Computed values

transition-state theory on rev-vdW-DF2//r2SCAN+rVV10 (no better than guessing on published processes) run on bare Cu(111) versus methylated amorphous SiO2 (a model of SiOCH), with 2.8 Si-CH3 and 1.4 OH per nm², initial uptake of (ethylcyclopentadienyl)(pyrrolyl)ruthenium after the inhibitor bis(dimethylamino)dimethylsilane (100 Pa; a full layer wherever it stays), precursor at 10 Pa (remark: this method missed its lab check on sticking probabilities; first steps on ideal surfaces, not a film's selectivity; one patch of a glass that a learned potential made; the limits are for a further step that takes 1 s or no time; the slab may have a lower form; this approach missed its lab check on selectivity; uptake on Cu(111) may be too high; uptake on SiOCH is rough) finished: lower limit of log10 of the uptake rate on Cu(111) over that on SiOCH (150 °C) = 8.0, lower limit of log10 of the uptake rate on Cu(111) over that on SiOCH (250 °C) = 5.7, lower limit of log10 of the uptake rate on Cu(111) over that on SiOCH (350 °C) = 4.5, upper limit of log10 of the uptake rate on Cu(111) over that on SiOCH (150 °C) = 17.1, upper limit of log10 of the uptake rate on Cu(111) over that on SiOCH (250 °C) = 8.2, upper limit of log10 of the uptake rate on Cu(111) over that on SiOCH (350 °C) = 6.5